Calculated properties

DFT (r2SCAN) predicts that layered perovskite MoO4Sr2 (I4/mmm) has a DOS within ~0.2 eV of E_F of 0.335 states/eV per atom.
DFT (r2SCAN) gives Bi2GeLa (P4/mmm) an elastic stiffness c44 of 26.83 GPa, a VRH Poisson's ratio of 0.338, a polycrystalline longitudinal sound velocity of 3.085 km s⁻¹, a speed of sound (shear waves, polycrystal) of 1.526 km s⁻¹ and a Debye temperature (elastic) of 167.2 K.
DFT (PBEsol) gives CaO9Ta7 (P4/mmm) (on the lattice of BaTa7O9) an elastic stiffness c33 of 352.7 GPa, an elastic stiffness c44 of 66.39 GPa, a VRH Poisson's ratio of 0.273, a polycrystalline longitudinal sound velocity of 5.694 km s⁻¹, a speed of sound (shear waves, polycrystal) of 3.180 km s⁻¹ and a Debye temperature (elastic) of 452.4 K.
LDA+U predicts that CuAg2Se (C2/m) has a volume of 17 Å³/atom.
MACE-MPA-0 (machine-learned potential) predicts that Mg6S3Se2Te (R3m) has an elastic stiffness c44 of 13.87 GPa, a VRH Poisson's ratio of 0.347, a polycrystalline longitudinal sound velocity of 5.055 km s⁻¹, a speed of sound (shear waves, polycrystal) of 2.450 km s⁻¹ and a Debye temperature (elastic) of 275.3 K.
DFT (PBEsol) predicts that MnO4TiV (Cm) (+1.6% biaxial strain in the (010) plane) has an a-axis lattice constant of 10.52 Å, a unit-cell edge length b of 2.891 Å, a lattice constant c of 5.401 Å, a mass per unit volume of 4.966 g/cc, an average nearest-neighbor distance of 1.995 Å and a shortest O nearest-neighbour distance of 1.971 Å.
PBEsol+SOC predicts that tetragonal SiU3 has a calculated energy band gap of 0.0 eV. As measured, SiU3 (I4/mcm) has a band gap of 0 eV (metallic, no gap).
hybrid DFT (HSE06) predicts that Ni4UZn (F-43m) (+2.4% biaxial strain in the (001) plane) has a DOS within ~0.2 eV of E_F of 0.630 states/eV per atom.
rSCAN predicts that FeLaO6Ru2 (R3) (remark: doubtful: it includes the strain energy of another functional's geometry) has a formation enthalpy of -1.8 eV per atom.
DFT (PBEsol) gives Cs2F6NNa (Fm-3m) (remark: doubtful) a hole conductivity effective mass (directional harmonic mean) of 6.984 m₀.
DFT (PBEsol) predicts that AuGaSc (P-62m) has a formation enthalpy of -0.8 eV per atom.
DFT (PBEsol) gives La2Cu2ZnCd (P-3m1) a volume of 22 Å³/atom.
DFT-LDA gives Cu2InGaSe4 (I-4) a calculated minimum direct energy gap of 1.496 eV.
DFT (PBEsol) predicts that PdScSn2 (P4/nmm) has a formation enthalpy of -0.7 eV per atom.
hybrid DFT (HSE06) gives Au2GaPtSc4 (R-3m) a DOS within ~0.2 eV of E_F of 0.477 states/eV per atom.
DFT (r2SCAN) predicts that BaOPdS2 (Cmcm) has a volume of 20 Å³/atom.
DFT (r2SCAN) gives CGaTi3 (Pm-3m) a volume of 14 Å³/atom.
rev-vdW-DF2 gives AgGaP2S5Se (P1) a calculated minimum direct energy gap of 1.138 eV.
DFT (r2SCAN) predicts that MgCd3Te4 (Pm-3m) has a DOS within ~0.2 eV of E_F of 0.408 states/eV per atom.
DFT (r2SCAN) gives AuAgCl6 (P312) a mass per unit volume of 4.549 g/cc, an average nearest-neighbor distance of 2.408 Å, an a-axis lattice constant of 6.116 Å, a lattice constant c of 5.833 Å and a ⟨d⟩ from the Cl site to its 2 NNs of 2.498 Å.
MVS gives F6Rb3Sc (Fm-3m) a strong optical absorption onset E_onset at 10 μm⁻¹ of 8.337 eV, a reflectance at 589 nm of 3.021 %, a n(589 nm) of 1.421, an absorption index k at 589 nm of 0.000, a n(193 nm) of 1.534 and an absorption index k at 193 nm of 0.000.
MACE-MPA-0 (machine-learned potential) predicts that Fe2CoPt2Ni3 (Pmmm) has a G_VRH of 100.2 GPa, an E_VRH of 259.0 GPa, a VRH Poisson's ratio of 0.292, a polycrystalline longitudinal sound velocity of 5.298 km s⁻¹, a speed of sound (shear waves, polycrystal) of 2.871 km s⁻¹ and a Debye temperature (elastic) of 410.1 K.
DFT-LDA gives AgIrS2 (P-3m1) (on the lattice of NaIrS2) an elastic stiffness c11 of 169.2 GPa, an elastic stiffness c12 of 77.04 GPa, an elastic stiffness c13 of 78.78 GPa, an elastic stiffness c33 of 94.09 GPa and an elastic stiffness c44 of -11.04 GPa.
DFT (PBEsol) gives In4S4Si (Cc) (+2% uniaxial strain along [010], other dimensions held) an average nearest-neighbor distance of 2.445 Å, a shortest In nearest-neighbour distance of 2.744 Å and a first-shell In bond distance (max.) of 3.652 Å.